Simulation summary

cubic SrF$_{2}$ (Fm-3m, cubic), at 8 gigapascals / PBE / calculated lowest direct bandgap 7.425 eV
ErNbO4 (I-4m2, No. 119), +3% biaxial strain in the (001) plane / SevenNet-0 (machine-learned potential) / E$_{strained}$ − E$_{unstrained}$ 18.55 meV/atom / direction-averaged in-plane stress σ$_{ip}$ (positive for tension) 6.548 GPa